Calculated properties

* LaRhPtGe2 (P4/nmm): r²SCAN states at the Fermi level 0.39 per eV per atom